Calculated properties

Compound & System & Functional & Remark & Result \\
\hline
tetragonal (P42/nmc) Hf0.5Zr0.5O2 with Y on 18.8% of the cation sites and compensating vacancies on 4.69% of the O sites & stress-free, one quasi-random Hf13Zr13Y6O61 cell & PBEsol & the same calculation in r2SCAN+rVV10 missed its lab check; the tetragonal cell is distorted, and is tetragonal only on average; nearer to cubic than to tetragonal & tr(ε^S)/3 (static, relative) 31.0; lowest eigenvalue of the clamped static dielectric tensor 27.7; median principal value of the static relative permittivity tensor, constant strain 28.3; greatest principal value of the static relative permittivity tensor at zero strain change 37.1 \\
pristine Ru(0001) & reaction CoCp2 → C10H9Co* + H* (by C-H scission; CoCp2 = bis(cyclopentadienyl)cobalt), 1.01 nm² cell, gas at 10 Pa & transition-state theory on r2SCAN+rVV10 & this method missed its lab check on sticking probabilities & Arrhenius activation energy at 250 °C, relative to the adsorbed state 0.22 eV; log10 of the prefactor of the reaction from the adsorbed state in s⁻¹ at 250 °C 12.2; log10 k$_{fwd}$ (k$_{fwd}$ in s⁻¹, adsorbed reactant) at 250 °C 10.0; log10 of the reverse rate constant in s⁻¹ at 250 °C 5.2; log10 of the reaction probability per surface collision at 250 °C 0.0 \\
GaP(001) 2×2 surface under H coverage & reaction Al(CH3)3(g) + H* → Al(CH3)2* + CH4(g) (exchange with a surface group; the molecule's C atom bonds to the surface group's H atom, and the rest of the molecule stays on the surface) at a surface P atom, one H on each dimer, 1.18 nm² cell & transition-state theory on HSE06-D3(BJ)//r2SCAN+rVV10 & not checked against measurements & base-10 logarithm of the per-site rate (s⁻¹, per free site) of barrier crossing from the gas at 1 Torr and 400 °C 2.3; base-10 logarithm of the per-site rate (s⁻¹, per free site) of barrier crossing from the gas at 1 Torr and 550 °C 1.9; base-10 logarithm of the per-site rate (s⁻¹, per free site) of barrier crossing from the gas at 1 Torr and 700 °C 1.7; lg(k/s⁻¹), adsorbed state → TS, at 400 °C 6.2; lg(k/s⁻¹), adsorbed state → TS, at 550 °C 7.4; lg(k/s⁻¹), adsorbed state → TS, at 700 °C 8.1 \\
Si(100)-(2×1) with two Cl per dimer, one on each dimer atom & reaction Cl* + SiHCl3 → H* + SiCl4, 1.18 nm² cell & ωB97M-V//r2SCAN+rVV10 & not checked against measurements & reaction energy from the separated reactants to the adsorbed products -0.36 eV; E(separated products) − E(separated reactants) 0.01 eV; energy cost of desorbing the volatile by-product 0.37 eV \\